* bare TiN(100), reaction [C2H3O2]* + Zr(NMe2)4 → NMe2* + [C2H3O2]Zr(NMe2)3* (Zr(NMe2)4 = tetrakis(dimethylamido)zirconium) at a full inhibitor layer of acetic acid (bound by AcOH → C2H3O2* + ½ H2; 5.6 per nm²), 1.78 nm² cell: r2SCAN+rVV10 (remark: an unconfirmed saddle) reacting Zr–O bond distance at the saddle point 2.16 Å, reacting N–Ti bond distance at the saddle point 2.47 Å, reacting Zr–N bond distance at the saddle point 2.44 Å, reacting O–Ti bond distance at the saddle point 4.19 Å